Compound & Symmetry & Case & Functional & Remark & Result \\
\hline
beta-uranium disilicide & P6/mmm & - & DFT-r2SCAN & - & net spin moment 0.00 Bohr magnetons per atom \\
Ni$_{2}$LaCaSi$_{4}$ & Amm2 & - & DFT-r2SCAN & - & bulk modulus 107 GPa \\
Ga$_{2}$CuPt$_{4}$Y & R-3m & - & DFT-r2SCAN & - & (ρλ)_max (worst transport axis) 36.1 ×10⁻¹⁶ Ω m² \\
Mn$_{2}$CaSrO$_{6}$ & Pmc2$_{1}$ & - & DFT-HSE06 & - & calculated electronic band gap 2.31 eV \\
SnInTmBr$_{6}$ & P312 & - & r2SCAN+rVV10 & - & electron DOS effective mass 2.0 m₀; effective DOS N$_{c}$ (T = 300 K) 7.1e+19 per cm³; gap to the next-higher conduction band 0.09 eV; hole effective mass m$_{p}$* 1.3 m₀; effective hole mass for density of states calculations 1.6 m₀; effective density of states for holes at T = 300 K 5.1e+19 per cm³ \\
Mn$_{5}$CrTi$_{2}$B$_{2}$ & P4/mbm & - & DFT-r2SCAN & - & n(Ti 3d) per atom summed over filled states 2.9; mean energy of the filled titanium 3d states measured from the Fermi level -2.07 eV; n(Cr 3d) per atom summed over filled states 5.1; mean energy of the filled chromium 3d states measured from the Fermi level -2.79 eV; n(Mn 3d) per atom summed over filled states 5.8; mean energy of the filled manganese 3d states measured from the Fermi level -2.52 eV \\
C13H11BrN2O & P-1 & - & r2SCAN+rVV10 & - & elastic constant C$_{24}$ 0.4 GPa; elastic constant C$_{25}$ 0.2 GPa; elastic constant C$_{26}$ -0.1 GPa; elastic constant C$_{34}$ -0.4 GPa; elastic constant C$_{35}$ -5.5 GPa; elastic constant C$_{36}$ 0.5 GPa \\
Al$_{8}$Mn$_{4}$Tb & I4/mmm & - & DFT-r2SCAN & - & mean atomic volume 15.5 Å^3/atom \\
Sn$_{2}$PO$_{4}$ & C2 & recoil-free γ-ray resonance absorption by tin-119 & r2SCAN+rVV10 & - & Sn isomer shift relative to CaSnO$_{3}$ or SnO$_{2}$ 2.94 mm/s; Sn Mössbauer ΔE$_{Q}$ 2.27 mm/s; tin electric field gradient (V$_{zz}$) -24.2 ×10²¹ V/m²; η of the EFG at Sn 0.92 \\
InCoY$_{3}$ & P-1 & - & DFT-r2SCAN & - & net spin moment 0.00 Bohr magnetons per atom \\
Zn2SnGeP4 & I-4 & - & DFT-HSE06 & - & calculated electronic band gap 1.89 eV \\
Sc$_{6}$Sb$_{3}$As$_{2}$Se & C2/m & - & DFT-r2SCAN & metallic, and in good metals electrons carry most of the heat & B/G 1.58; longitudinal acoustic velocity 5.29 km/s; S-wave velocity V$_{S}$ 3.10 km/s; mean sound velocity v$_{m}$ 3.44 km/s; θ$_{D}$ 361 K; minimum phonon thermal conductivity 0.79 W/m-K \\